[GW (G0W0@PBEsol)] trigonal Te (P3_121), +0.5% biaxial strain in the (0001) plane: calculated smallest direct gap = 0.497 eV; vs measured: unstrained Te (P3121): band gap 0.34 eV (300 K)
[DFT-PBEsol] RbOH (P2_1/m): effective mass of electrons = 0.42 m0